Computed values

Crystal & Space group & Method & Result \\
\hline
silver lead gallium fluoride (Ag$_2$PbGaF$_8$) & P2/m, No. 10 & r²SCAN & b-axis electron effective mass 33 m₀ \\
NH$_4$Sb(PO$_4$)F·H$_2$O & P$\bar{1}$, No. 2 & r2SCAN+rVV10 & m$_e$* at 5° from the (010) plane normal 0.98 m₀; m$_e$* at 10° from the (100) plane normal 1.1 m₀; electron effective mass in a direction tilted 8 degrees from the c axis 1.3 m₀ \\
Rb2HgSnSe4 & I-42m & r2SCAN+rVV10 & electron effective mass in the ab plane 0.62 m₀; m$_e$* along c 0.23 m₀ \\
rubidium nickel platinum selenide (Rb$_2$NiPt$_2$Se$_4$) & Fmmm, No. 69 & r2SCAN+rVV10 & m$_e$* along c 0.49 m₀; b-axis electron effective mass 1.5 m₀; electron mass parallel to the a-axis 3.1 m₀ \\
F$_2$MnO$_3$W & Cmcm, No. 63 & r2SCAN+U & electron mass parallel to the a-axis 0.80 m₀; b-axis electron effective mass 7.9 m₀ \\
potassium lithium sulfide (KLiS) & P6$_3$/mmc, No. 194 & r²SCAN & electron effective mass in the ab plane 0.50 m₀; m$_e$* along c 0.26 m₀ \\
calcium cadmium iodide (CaCdI$_4$) & C2/m, No. 12 & r2SCAN+rVV10 & electron effective mass in a direction tilted 6 degrees from the c axis 0.40 m₀; b-axis electron effective mass 0.55 m₀; m$_e$* at 6° from the (100) plane normal 2.1 m₀ \\
TiV3O9 & Cc & r2SCAN+U & effective electron mass at 16° to the ab-plane normal 1.1 m₀; effective mass of electrons at an angle of 16° to the crystallographic a axis 1.2 m₀; b-axis electron effective mass 1.4 m₀ \\